formula & space group & system & method & remark & result \\
\hline
OH/NH-terminated β-Si$_3$N$_4$(0001) (6.0 OH nm⁻², 6.0 NH nm⁻²) & - & band of the rock of CH3 bonded to Si (the highest in wavenumber of 3 such; 3 modes per cell) at the reacting site after the step O-H* + SiMe3(NMe2) → O-SiMe3* + HNMe2, simulation cell of 1.5 nm² & PBEsol & such values missed their lab check in r2SCAN+rVV10; the product may have lower forms & intensity-weighted mean harmonic frequency 835 cm^-1 \\
hydroxylated α-Al$_2$O$_3$(0001) with a bridging OH density of 15.3 nm⁻² & - & band of the torsion of OH bonded to Hf (one mode per cell) at the reacting site before the step O-H* + O-Hf(OH)3* → (O)2Hf(OH)2* + H2O (earlier: HfCl4 binds at O-H and loses Cl as HCl, then H2O replaces the grafted group's Cl with OH, releasing HCl (three times)), simulation cell of 1.4 nm² & rev-vdW-DF2 & such values missed their lab check in r2SCAN+rVV10; less sure, as it couples to atoms that were held & harmonic wavenumber 327 cm^-1 \\
amorphous InGaZnO$_4$ slab bearing 6.9 OH per square nanometer of surface & - & band of the C-C stretch of CH3 bonded to C (mixed with the skeletal bend at SiH2 bonded to N and O; bend of OH bonded to Ga and In; the 4th highest in wavenumber of 4 such; one mode per cell) at the reacting site before the step O-SiH2(NHtBu)* + H2O → O-SiH2(OH)* + tBuNH2 (earlier: SiH2(NHtBu)2 binds at O-H and loses NHtBu as tBuNH2), simulation cell of 1.2 nm² & rev-vdW-DF2 & such values missed their lab check in r2SCAN+rVV10; one small patch, and a learned potential made the glass & harmonic wavenumber 724 cm^-1 \\
Si(100)-(2×1), with one H on each dimer atom & - & band of the skeletal bend at CH bonded to two C (the lower in wavenumber of 2 such; one mode per cell) at the reacting site after the step Si-H* + CoCp2 → Si-C5H5* + CoH(C5H5), 1.2 nm² cell & PBEsol & the product may have lower forms & harmonic wavenumber 560 cm^-1 \\
α-cristobalite SiO2(101) with 4.9 single silanols per nm² & - & band of the bend of OH bonded to Si (mixed with the Si-O stretch of OH bonded to Si; motion of the slab's own bonds; the lower in wavenumber of 2 such; one mode per cell) at the reacting site before the step O-SiMe3* + MoO2Cl2 → O-MoO2Cl* + SiMe3Cl (earlier: SiMe3(NMe2) binds at O-H and loses NMe2 as HNMe2), 1.6 nm² cell & PBEsol & such values missed their lab check in r2SCAN+rVV10 & harmonic wavenumber 874 cm^-1 \\
hydroxylated (-111) surface of monoclinic HfO$_2$ with 2.3 terminal OH/nm² and 2.3 bridging OH/nm² & - & band of the rock of CH2 bonded to C and Si (mixed with the rock of CH2 bonded to two C; the lower in wavenumber of 2 such; one mode per cell) at the reacting site after the step O-H* + Si(nPr)Cl3 → O-Si(nPr)Cl2* + HCl, simulation cell of 1.3 nm² & rev-vdW-DF2 & such values missed their lab check in r2SCAN+rVV10; the product may have lower forms & harmonic wavenumber 690 cm^-1 \\
diamond-cubic Ge & Fd-3m, no. 227 & C–In complex (C$_\text{Ge}$–In$_\text{Ge}$), at the measured lattice, charge -1, C3v symmetry, local vibrational mode: the 2nd highest of 2, mainly a stretch of In-C & r2SCAN & - & harmonic wavenumber 512 cm^-1; harmonic vibrational frequency (64-site supercell, single k-point) 513 cm^-1; harmonic frequency with ¹³C substituted for ¹²C at the defect C atom 492 cm^-1 \\
wurtzite GaN & P63mc & P on N's site next to interstitial Ga, charge +1, C1 symmetry, further mode above the host's phonon bands: the only one, largest on an N with 5 Ga as neighbours & r2SCAN & - & harmonic wavenumber 798 cm^-1 \\
bare Ru(0001) & - & band of the twist of CH2 bonded to C and three Ru (mixed with the rock of CH3 bonded to C; 2 modes per cell) at the reacting site after the step ZnEt* → Zn* + Et* (earlier: ZnEt2 dissociates at its bond to Et), 1.0 nm² cell & PBEsol & such values missed their lab check in r2SCAN+rVV10; the product may have lower forms & intensity-weighted mean harmonic frequency 1369 cm^-1 \\